{"compound": "FeSbZr2", "space_group": "P21/m, No. 11", "method": "r2SCAN meta-GGA", "largest spin moment within a sphere [μB]": 2.23}